Calculated properties

When thermal ALD of Rh on Rh(111) from Rh(acac)(cod), then (CH3)2NNH2 (doses: 10 Pa for 2 s then 100 Pa for 10 s, with 5 s purges, acac: acetylacetonate, cod: 1,5-cyclooctadiene) is calculated with a mean-field microkinetic model on optB88-vdW//rev-vdW-DF2 (worse than guessing on published processes) (remark: this model missed its lab check; the model has no sink for the precursor's carbon, so any that stays limits growth; no growth of Rh, with solid C favoured; that may be false, as this functional puts deposition too far uphill), the net GPC (Rh, 200 °C) is 0.00 atoms/nm² and the net GPC (Rh, 300 °C) is 0.00 atoms/nm². We ran a mean-field microkinetic model on r2SCAN+rVV10//rev-vdW-DF2 (worse than guessing on published processes) on thermal ALD of RhSi on Si-terminated MnP-type RhSi(011) (axes b < a < c) from RhCl3, then SiCl4, then H2 (doses: 10 Pa for 2 s then 100 Pa for 10 s then 100 Pa for 10 s, with 5 s purges) (remark: this model missed its lab check; growth from the precursor alone may be false; saturation is unsure, as dense layers rebuild the surface; unlimited, CVD-like growth from an endless supply of gas, off the film's composition) and found that its net GPC (Rh, 300 °C) is 28 atoms/nm², its net GPC (Si, 300 °C) is 0.00 atoms/nm², its net GPC (Rh, 400 °C) is 1200 atoms/nm² and its net GPC (Si, 400 °C) is 0.00 atoms/nm².